- tetragonal CuInSe2 (copper indium diselenide) (space group P-4m2): r2SCAN+rVV10 copper phonon band centre 117 1/cm, indium phonon band centre 122 1/cm, selenium phonon band centre 156 1/cm
- rhombohedral KPrS2 (space group R-3m): r2SCAN+rVV10 mass-specific isochoric heat capacity at 298 K 0.385 kJ/(kg K)
- monoclinic BiInS2 (space group C2/m), p-type carriers: r2SCAN with spin–orbit coupling (remark: The undoped crystal's own electrons and holes change the coefficient by 10 μV/K or more up to 10²⁰ per cm³ at 300 K, up to 10²⁰ at 600 K and up to 10²⁰ at 900 K, and the second set's often at heavier doping and lower temperature too. Those values hang on the overlap, and on giving electrons and holes the same relaxation time. r2SCAN can close a real gap. HSE06 gives these bands no gap) (S²σ/τ)_max at T = 300 K 1.5 ×10¹⁰ W/(m K² s), (S²σ/τ)_max at T = 600 K 4.1 ×10¹⁰ W/(m K² s), (S²σ/τ)_max at T = 900 K 5.6 ×10¹⁰ W/(m K² s)
- SrCaZnAsP (space group Cmc21), electrons: r2SCAN with spin–orbit coupling peak thermoelectric power factor per relaxation time at 300 K for a thermopower magnitude of 100 μV/K or more 4.0 ×10¹⁰ W/(m K² s), peak thermoelectric power factor per relaxation time at 600 K for a thermopower magnitude of 100 μV/K or more 12 ×10¹⁰ W/(m K² s), peak thermoelectric power factor per relaxation time at 900 K for a thermopower magnitude of 100 μV/K or more 23 ×10¹⁰ W/(m K² s)
- monoclinic Li2CuP2O7 (lithium copper pyrophosphate) (space group C2/c): r²SCAN hull distance 0.0 meV/atom, E_coh 5.04 eV/atom, crystal density 2.85 g cm⁻³
- triclinic Pb2Se5 (space group P1): HSE06 with spin–orbit coupling zero-doping Seebeck coefficient at 300 K in the third most conductive principal direction -179 uV/K, zero-doping Seebeck coefficient at 600 K in the third most conductive principal direction 324 uV/K, zero-doping Seebeck coefficient at 900 K in the third most conductive principal direction 204 uV/K
- tetragonal Cu2GeMgSe4 (space group I-42m): r²SCAN mean coefficient of linear thermal expansion at 1000 K 10.0 ppm/K, mean coefficient of linear thermal expansion at 1300 K 10.0 ppm/K
- Ga2GeO4F2 (space group Pnma), at 600 K: r²SCAN κ_ph ∥ a 5.9 W/m·K, κ_ph ∥ b 5.8 W/m·K, κ_L along c 5.8 W/m·K
- rhombohedral Co2GeO4 (cobalt orthogermanate) (space group R-3m): r2SCAN+U vibrational Helmholtz energy A_vib at 50 K 68 meV/atom, vibrational Helmholtz energy A_vib at 100 K 67 meV/atom, vibrational Helmholtz energy A_vib at 200 K 60 meV/atom, vibrational Helmholtz energy A_vib at 298 K 45 meV/atom, vibrational Helmholtz energy A_vib at 600 K -35 meV/atom, vibrational Helmholtz energy A_vib at 1000 K -198 meV/atom
- Li2P2S6 (space group C2/m): r²SCAN NN P–S separation 1.98 angstrom, NN Li–S separation 2.56 angstrom
- rhombohedral CsGeBr3 (space group R3m): r2SCAN+rVV10 and r2SCAN Fröhlich coupling constant α for electrons 1.59, electron polaron binding energy E_p 32 meV, conduction-band polaron mass 0.29 m0, valence-band Fröhlich constant 1.22, h⁺ polaron binding energy 25 meV, hole polaron effective mass 0.16 m0
- chalcopyrite silver aluminum sulfide, p-type carriers: HSE06 with spin–orbit coupling (S²σ/τ)_max at T = 300 K 34 ×10¹⁰ W/(m K² s), (S²σ/τ)_max at T = 600 K 43 ×10¹⁰ W/(m K² s), (S²σ/τ)_max at T = 900 K 43 ×10¹⁰ W/(m K² s)
- monoclinic Cu2Se3Ti (space group C2/m), absolute temperature 300 K: r²SCAN cubic anharmonic force as a percentage of the harmonic force at classical thermal displacements 21, percent of heat-carrying phonon scattering due to four-phonon processes 9, coherence contribution to lattice thermal conductivity in percent 7
- monoclinic BaO14P4Ti2 (space group C2/c): r2SCAN+U formation energy per atom -2.9 eV/atom
- trigonal Br9Rb3Sb2 (space group P-3m1), p-type carriers: HSE06 with spin–orbit coupling Seebeck coefficient α for a doping density of 1e+18/cm³ at 300 K 531 uV/K, Seebeck coefficient α for a doping density of 1e+19/cm³ at 300 K 333 uV/K, Seebeck coefficient α for a doping density of 1e+20/cm³ at 300 K 140 uV/K, Seebeck coefficient α for a doping density of 1e+21/cm³ at 300 K 26 uV/K
- Sr2Bi3 (space group Pnna): HSE06 with spin–orbit coupling undoped conductivity σ along lattice vector a divided by scattering time τ at 300 K 25 ×10¹⁸ per Ω m s, undoped conductivity σ along lattice vector a divided by scattering time τ at 600 K 25 ×10¹⁸ per Ω m s, undoped conductivity σ along lattice vector a divided by scattering time τ at 900 K 26 ×10¹⁸ per Ω m s, undoped conductivity σ along lattice vector b divided by scattering time τ at 300 K 190 ×10¹⁸ per Ω m s, undoped conductivity σ along lattice vector b divided by scattering time τ at 600 K 190 ×10¹⁸ per Ω m s, undoped conductivity σ along lattice vector b divided by scattering time τ at 900 K 190 ×10¹⁸ per Ω m s